Relaxed structures from a DFT study of the etch step CF4(g) → CF3 (on 1 C) + F (on 1 C) (CF4 breaking its C-F bond) on bare diamond(100), with symmetric dimers (2×1)

They can include metastable forms, forms that only their symmetry keeps from distorting, and reference structures, such as a clean host or a free molecule. Many lattices were held, and may come from another functional. Learned potentials proposed many of the starting structures, and made any amorphous part.

A slab (128 C and 16 H atoms), relaxed in r2SCAN+rVV10 with the first 64 atoms held:
144
Lattice="10.0616 0 0 0 10.0616 0 0 0 25" pbc="T T F"
H 0.001 0.067 6
H 2.516 0.067 6
H 5.032 0.066 6
H 7.547 0.067 6
H 0.001 2.549 6.038
H 2.516 2.549 6.038
H 5.032 2.549 6.038
H 7.547 2.549 6.038
H 0 5.096 6.001
H 2.516 5.096 6.001
H 5.031 5.096 6.001
H 7.546 5.096 6.001
H 0 7.579 6.038
H 2.516 7.579 6.038
H 5.031 7.579 6.038
H 7.546 7.579 6.038
C 0.001 0.481 7.013
C 2.516 0.481 7.013
C 5.032 0.481 7.013
C 7.547 0.481 7.013
C 0.001 2.103 7.038
C 2.516 2.103 7.038
C 5.032 2.103 7.038
C 7.547 2.103 7.038
C 0.001 5.511 7.014
C 2.516 5.511 7.014
C 5.031 5.511 7.014
C 7.547 5.511 7.014
C 0 7.133 7.038
C 2.516 7.133 7.038
C 5.031 7.133 7.038
C 7.547 7.133 7.038
C 1.258 0.115 7.818
C 3.774 0.115 7.818
C 6.289 0.115 7.818
C 8.805 0.115 7.818
C 1.258 5.146 7.818
C 3.774 5.146 7.818
C 6.289 5.146 7.819
C 8.804 5.146 7.818
C 1.258 2.451 7.853
C 3.774 2.451 7.853
C 6.289 2.451 7.853
C 8.805 2.451 7.853
C 1.258 7.481 7.852
C 3.774 7.481 7.853
C 6.289 7.481 7.853
C 8.804 7.481 7.853
C 1.258 3.819 8.641
C 3.774 3.819 8.641
C 6.289 3.819 8.642
C 8.804 3.819 8.641
C 1.258 8.85 8.641
C 3.774 8.85 8.641
C 6.289 8.85 8.641
C 8.804 8.85 8.641
C 1.258 1.255 8.829
C 3.774 1.255 8.829
C 6.289 1.255 8.829
C 8.805 1.255 8.829
C 1.258 6.286 8.829
C 3.774 6.286 8.83
C 6.289 6.286 8.83
C 8.804 6.286 8.83
C 0.001 3.821 9.566
C 2.516 3.821 9.566
C 5.031 3.821 9.566
C 7.547 3.821 9.566
C 0.001 8.852 9.565
C 2.516 8.852 9.565
C 5.031 8.852 9.565
C 7.547 8.852 9.565
C 0.001 1.258 9.681
C 2.516 1.258 9.681
C 5.031 1.258 9.681
C 7.547 1.258 9.681
C 0.001 6.289 9.681
C 2.516 6.289 9.681
C 5.031 6.289 9.681
C 7.547 6.289 9.681
C 0.001 2.564 10.439
C 2.516 2.564 10.439
C 5.031 2.564 10.439
C 7.547 2.564 10.439
C 0.001 7.595 10.439
C 2.516 7.595 10.439
C 5.031 7.595 10.439
C 7.547 7.595 10.44
C 0.001 0.015 10.598
C 2.516 0.015 10.598
C 5.031 0.015 10.598
C 7.547 0.015 10.598
C 0.001 5.046 10.599
C 2.516 5.046 10.598
C 5.031 5.046 10.599
C 7.547 5.046 10.599
C 1.258 2.566 11.276
C 3.774 2.567 11.276
C 6.289 2.567 11.276
C 8.804 2.566 11.276
C 1.259 7.597 11.276
C 3.774 7.598 11.276
C 6.288 7.598 11.277
C 8.805 7.597 11.276
C 1.258 0.015 11.539
C 3.774 0.015 11.539
C 6.289 0.015 11.539
C 8.804 0.015 11.539
C 1.258 5.046 11.539
C 3.774 5.046 11.539
C 6.289 5.046 11.539
C 8.805 5.046 11.539
C 1.258 1.376 12.326
C 3.774 1.377 12.326
C 6.289 1.377 12.326
C 8.804 1.377 12.326
C 1.258 3.711 12.349
C 3.774 3.711 12.349
C 6.289 3.711 12.349
C 8.805 3.711 12.349
C 1.259 6.407 12.326
C 3.774 6.408 12.325
C 6.288 6.408 12.327
C 8.805 6.407 12.327
C 1.259 8.742 12.349
C 3.774 8.742 12.348
C 6.288 8.742 12.349
C 8.805 8.742 12.35
C 0 1.843 13.014
C 2.516 1.843 13.014
C 5.032 1.843 13.014
C 7.547 1.843 13.015
C 0.001 3.234 13.028
C 2.516 3.234 13.029
C 5.032 3.234 13.028
C 7.547 3.235 13.028
C 0.001 6.874 13.014
C 2.516 6.874 13.014
C 5.031 6.873 13.015
C 7.547 6.875 13.013
C 0.001 8.266 13.028
C 2.516 8.266 13.029
C 5.031 8.267 13.029
C 7.547 8.265 13.028

A slab (129 C, 4 F and 16 H atoms), relaxed in r2SCAN+rVV10 with the first 64 atoms held:
149
Lattice="10.0616 0 0 0 10.0616 0 0 0 25" pbc="T T F"
H 0.001 0.067 6
H 2.516 0.067 6
H 5.032 0.066 6
H 7.547 0.067 6
H 0.001 2.549 6.038
H 2.516 2.549 6.038
H 5.032 2.549 6.038
H 7.547 2.549 6.038
H 0 5.096 6.001
H 2.516 5.096 6.001
H 5.031 5.096 6.001
H 7.546 5.096 6.001
H 0 7.579 6.038
H 2.516 7.579 6.038
H 5.031 7.579 6.038
H 7.546 7.579 6.038
C 0.001 0.481 7.013
C 2.516 0.481 7.013
C 5.032 0.481 7.013
C 7.547 0.481 7.013
C 0.001 2.103 7.038
C 2.516 2.103 7.038
C 5.032 2.103 7.038
C 7.547 2.103 7.038
C 0.001 5.511 7.014
C 2.516 5.511 7.014
C 5.031 5.511 7.014
C 7.547 5.511 7.014
C 0 7.133 7.038
C 2.516 7.133 7.038
C 5.031 7.133 7.038
C 7.547 7.133 7.038
C 1.258 0.115 7.818
C 3.774 0.115 7.818
C 6.289 0.115 7.818
C 8.805 0.115 7.818
C 1.258 5.146 7.818
C 3.774 5.146 7.818
C 6.289 5.146 7.819
C 8.804 5.146 7.818
C 1.258 2.451 7.853
C 3.774 2.451 7.853
C 6.289 2.451 7.853
C 8.805 2.451 7.853
C 1.258 7.481 7.852
C 3.774 7.481 7.853
C 6.289 7.481 7.853
C 8.804 7.481 7.853
C 1.258 3.819 8.641
C 3.774 3.819 8.641
C 6.289 3.819 8.642
C 8.804 3.819 8.641
C 1.258 8.85 8.641
C 3.774 8.85 8.641
C 6.289 8.85 8.641
C 8.804 8.85 8.641
C 1.258 1.255 8.829
C 3.774 1.255 8.829
C 6.289 1.255 8.829
C 8.805 1.255 8.829
C 1.258 6.286 8.829
C 3.774 6.286 8.83
C 6.289 6.286 8.83
C 8.804 6.286 8.83
C 0.001 3.821 9.565
C 2.516 3.821 9.566
C 5.031 3.821 9.565
C 7.547 3.821 9.566
C 0.001 8.852 9.565
C 2.516 8.852 9.565
C 5.031 8.852 9.565
C 7.547 8.852 9.565
C 0.001 1.258 9.681
C 2.516 1.258 9.681
C 5.031 1.258 9.681
C 7.547 1.258 9.681
C 0.001 6.289 9.681
C 2.516 6.289 9.681
C 5.031 6.289 9.681
C 7.547 6.289 9.681
C 0.001 2.564 10.439
C 2.516 2.564 10.439
C 5.031 2.564 10.439
C 7.547 2.564 10.439
C 0.001 7.595 10.439
C 2.516 7.596 10.439
C 5.031 7.595 10.439
C 7.547 7.596 10.439
C 0 0.015 10.598
C 2.516 0.015 10.598
C 5.031 0.015 10.598
C 7.547 0.015 10.598
C 0.001 5.046 10.598
C 2.516 5.046 10.598
C 5.031 5.046 10.598
C 7.547 5.046 10.598
C 1.258 2.567 11.277
C 3.774 2.567 11.276
C 6.289 2.567 11.276
C 8.805 2.567 11.276
C 1.259 7.597 11.276
C 3.774 7.598 11.276
C 6.289 7.597 11.276
C 8.804 7.597 11.276
C 1.258 0.015 11.539
C 3.774 0.015 11.539
C 6.289 0.015 11.539
C 8.804 0.015 11.539
C 1.259 5.046 11.538
C 3.773 5.046 11.539
C 6.289 5.046 11.538
C 8.805 5.046 11.538
C 1.258 1.377 12.326
C 3.774 1.377 12.326
C 6.289 1.377 12.326
C 8.805 1.377 12.326
C 1.258 3.711 12.349
C 3.774 3.711 12.349
C 6.289 3.712 12.348
C 8.805 3.712 12.348
C 1.259 6.407 12.325
C 3.773 6.407 12.326
C 6.289 6.407 12.324
C 8.804 6.407 12.324
C 1.258 8.742 12.349
C 3.774 8.742 12.349
C 6.289 8.741 12.349
C 8.804 8.741 12.349
C 0.001 1.844 13.014
C 2.516 1.843 13.014
C 5.031 1.844 13.014
C 7.547 1.845 13.012
C 0.001 3.236 13.029
C 2.516 3.235 13.028
C 5.031 3.236 13.029
C 7.547 3.236 13.027
C 0.001 6.873 13.013
C 2.516 6.873 13.014
C 5.031 6.873 13.014
C 7.547 6.872 13.015
C 0.001 8.263 13.026
C 2.516 8.266 13.029
C 5.032 8.265 13.029
C 7.547 8.263 13.026
F 8.771 9.968 15.429
F 6.62 0.159 15.483
C 7.748 0.324 16.166
F 7.907 1.605 16.455
F 7.693 9.68 17.283

A slab (129 C, 4 F and 16 H atoms), relaxed in r2SCAN+rVV10 with the first 64 atoms held:
149
Lattice="10.0616 0 0 0 10.0616 0 0 0 25" pbc="T T F"
H 0.001 0.067 6
H 2.516 0.067 6
H 5.032 0.066 6
H 7.547 0.067 6
H 0.001 2.549 6.038
H 2.516 2.549 6.038
H 5.032 2.549 6.038
H 7.547 2.549 6.038
H 0 5.096 6.001
H 2.516 5.096 6.001
H 5.031 5.096 6.001
H 7.546 5.096 6.001
H 0 7.579 6.038
H 2.516 7.579 6.038
H 5.031 7.579 6.038
H 7.546 7.579 6.038
C 0.001 0.481 7.013
C 2.516 0.481 7.013
C 5.032 0.481 7.013
C 7.547 0.481 7.013
C 0.001 2.103 7.038
C 2.516 2.103 7.038
C 5.032 2.103 7.038
C 7.547 2.103 7.038
C 0.001 5.511 7.014
C 2.516 5.511 7.014
C 5.031 5.511 7.014
C 7.547 5.511 7.014
C 0 7.133 7.038
C 2.516 7.133 7.038
C 5.031 7.133 7.038
C 7.547 7.133 7.038
C 1.258 0.115 7.818
C 3.774 0.115 7.818
C 6.289 0.115 7.818
C 8.805 0.115 7.818
C 1.258 5.146 7.818
C 3.774 5.146 7.818
C 6.289 5.146 7.819
C 8.804 5.146 7.818
C 1.258 2.451 7.853
C 3.774 2.451 7.853
C 6.289 2.451 7.853
C 8.805 2.451 7.853
C 1.258 7.481 7.852
C 3.774 7.481 7.853
C 6.289 7.481 7.853
C 8.804 7.481 7.853
C 1.258 3.819 8.641
C 3.774 3.819 8.641
C 6.289 3.819 8.642
C 8.804 3.819 8.641
C 1.258 8.85 8.641
C 3.774 8.85 8.641
C 6.289 8.85 8.641
C 8.804 8.85 8.641
C 1.258 1.255 8.829
C 3.774 1.255 8.829
C 6.289 1.255 8.829
C 8.805 1.255 8.829
C 1.258 6.286 8.829
C 3.774 6.286 8.83
C 6.289 6.286 8.83
C 8.804 6.286 8.83
C 2.516 3.821 9.563
C 5.033 3.818 9.568
C 7.547 3.819 9.561
C 10.06 3.818 9.568
C 2.516 8.852 9.564
C 5.035 8.852 9.57
C 7.547 8.852 9.564
C 10.059 8.852 9.57
C 2.516 1.258 9.68
C 5.034 1.259 9.685
C 7.547 1.258 9.68
C 10.06 1.259 9.685
C 0 6.291 9.681
C 2.516 6.289 9.679
C 5.032 6.291 9.681
C 7.547 6.289 9.676
C 2.516 2.565 10.434
C 7.547 2.561 10.438
C 2.516 7.596 10.436
C 5.037 7.595 10.449
C 7.547 7.594 10.436
C 10.056 7.595 10.449
C 5.039 2.561 10.452
C 10.055 2.561 10.452
C 2.516 0.015 10.6
C 5.034 0.017 10.602
C 7.547 0.016 10.598
C 10.06 0.017 10.602
C 0.003 5.044 10.587
C 2.516 5.046 10.593
C 5.029 5.044 10.587
C 7.547 5.043 10.581
C 1.26 2.568 11.274
C 3.771 2.568 11.274
C 6.313 2.56 11.296
C 8.781 2.56 11.296
C 1.259 7.598 11.276
C 3.773 7.598 11.276
C 6.309 7.599 11.29
C 8.784 7.599 11.29
C 1.256 0.016 11.542
C 3.776 0.016 11.542
C 6.295 0.016 11.542
C 8.799 0.016 11.542
C 1.259 5.046 11.531
C 3.773 5.046 11.531
C 6.283 5.043 11.509
C 8.811 5.043 11.509
C 1.259 1.382 12.326
C 3.773 1.382 12.325
C 6.303 1.384 12.341
C 8.79 1.385 12.342
C 1.259 3.715 12.34
C 3.773 3.715 12.34
C 6.298 3.73 12.33
C 8.795 3.73 12.33
C 1.258 6.405 12.318
C 3.774 6.405 12.318
C 6.299 6.381 12.309
C 8.795 6.381 12.309
C 6.302 8.735 12.347
C 8.792 8.735 12.347
C 1.255 8.739 12.35
C 3.777 8.739 12.35
C 2.516 1.848 13.017
C 5.034 1.865 12.994
C 10.06 1.865 12.994
C 2.516 3.243 13.027
C 5.036 3.242 13.012
C 10.057 3.243 13.012
C 7.547 3.362 13.043
C 7.547 6.753 13.021
C 2.516 6.869 13.012
C 5.039 6.867 12.996
C 10.055 6.867 12.996
C 2.516 8.263 13.031
C 5.041 8.252 13.02
C 10.053 8.252 13.019
C 7.547 8.307 13.138
C 7.547 1.792 13.18
F 7.547 8.692 14.446
C 7.546 1.443 14.694
F 6.455 0.757 15.062
F 8.638 0.758 15.063
F 7.547 2.569 15.437

A slab (129 C, 4 F and 16 H atoms), relaxed in r2SCAN+rVV10 with the first 64 atoms held:
149
Lattice="10.0616 0 0 0 10.0616 0 0 0 25" pbc="T T F"
H 0.001 0.067 6
H 2.516 0.067 6
H 5.032 0.066 6
H 7.547 0.067 6
H 0.001 2.549 6.038
H 2.516 2.549 6.038
H 5.032 2.549 6.038
H 7.547 2.549 6.038
H 0 5.096 6.001
H 2.516 5.096 6.001
H 5.031 5.096 6.001
H 7.546 5.096 6.001
H 0 7.579 6.038
H 2.516 7.579 6.038
H 5.031 7.579 6.038
H 7.546 7.579 6.038
C 0.001 0.481 7.013
C 2.516 0.481 7.013
C 5.032 0.481 7.013
C 7.547 0.481 7.013
C 0.001 2.103 7.038
C 2.516 2.103 7.038
C 5.032 2.103 7.038
C 7.547 2.103 7.038
C 0.001 5.511 7.014
C 2.516 5.511 7.014
C 5.031 5.511 7.014
C 7.547 5.511 7.014
C 0 7.133 7.038
C 2.516 7.133 7.038
C 5.031 7.133 7.038
C 7.547 7.133 7.038
C 1.258 0.115 7.818
C 3.774 0.115 7.818
C 6.289 0.115 7.818
C 8.805 0.115 7.818
C 1.258 5.146 7.818
C 3.774 5.146 7.818
C 6.289 5.146 7.819
C 8.804 5.146 7.818
C 1.258 2.451 7.853
C 3.774 2.451 7.853
C 6.289 2.451 7.853
C 8.805 2.451 7.853
C 1.258 7.481 7.852
C 3.774 7.481 7.853
C 6.289 7.481 7.853
C 8.804 7.481 7.853
C 1.258 3.819 8.641
C 3.774 3.819 8.641
C 6.289 3.819 8.642
C 8.804 3.819 8.641
C 1.258 8.85 8.641
C 3.774 8.85 8.641
C 6.289 8.85 8.641
C 8.804 8.85 8.641
C 1.258 1.255 8.829
C 3.774 1.255 8.829
C 6.289 1.255 8.829
C 8.805 1.255 8.829
C 1.258 6.286 8.829
C 3.774 6.286 8.83
C 6.289 6.286 8.83
C 8.804 6.286 8.83
C 0.001 3.821 9.566
C 2.516 3.821 9.566
C 5.031 3.821 9.566
C 7.547 3.821 9.566
C 0.001 8.852 9.565
C 2.516 8.852 9.565
C 5.031 8.852 9.565
C 7.547 8.852 9.565
C 0.001 1.258 9.681
C 2.516 1.258 9.681
C 5.031 1.258 9.681
C 7.547 1.258 9.681
C 0.001 6.289 9.681
C 2.516 6.289 9.681
C 5.031 6.289 9.681
C 7.547 6.289 9.681
C 0.001 2.564 10.439
C 2.516 2.564 10.439
C 5.031 2.564 10.439
C 7.547 2.564 10.439
C 0.001 7.595 10.439
C 2.516 7.595 10.439
C 5.031 7.595 10.439
C 7.547 7.595 10.439
C 0.001 0.015 10.598
C 2.516 0.015 10.598
C 5.031 0.015 10.598
C 7.547 0.015 10.598
C 0.001 5.046 10.599
C 2.516 5.046 10.599
C 5.031 5.046 10.599
C 7.547 5.046 10.599
C 1.259 2.566 11.276
C 3.774 2.566 11.277
C 6.289 2.566 11.276
C 8.805 2.565 11.276
C 1.259 7.598 11.277
C 3.774 7.598 11.277
C 6.288 7.598 11.276
C 8.805 7.598 11.276
C 1.259 0.015 11.539
C 3.774 0.015 11.539
C 6.289 0.015 11.538
C 8.805 0.015 11.538
C 1.258 5.045 11.54
C 3.774 5.046 11.54
C 6.289 5.046 11.54
C 8.804 5.046 11.54
C 1.259 1.376 12.326
C 3.774 1.376 12.326
C 6.289 1.376 12.324
C 8.805 1.376 12.325
C 1.259 3.71 12.35
C 3.774 3.711 12.35
C 6.289 3.71 12.349
C 8.805 3.71 12.349
C 1.258 6.407 12.327
C 3.774 6.408 12.326
C 6.289 6.408 12.327
C 8.804 6.408 12.327
C 1.259 8.742 12.349
C 3.773 8.742 12.349
C 6.288 8.743 12.348
C 8.805 8.742 12.348
C 0.001 1.842 13.015
C 2.516 1.843 13.014
C 5.031 1.842 13.015
C 7.547 1.841 13.014
C 0.001 3.232 13.026
C 2.516 3.234 13.029
C 5.032 3.234 13.028
C 7.547 3.23 13.024
C 0.001 6.876 13.013
C 2.516 6.874 13.014
C 5.031 6.875 13.015
C 7.547 6.878 13.012
C 0.001 8.266 13.029
C 2.516 8.267 13.03
C 5.031 8.267 13.029
C 7.547 8.267 13.027
F 8.774 5.071 15.287
F 6.614 4.946 15.429
C 7.741 5.052 16.124
F 7.723 6.173 16.824
F 7.858 4.016 16.937
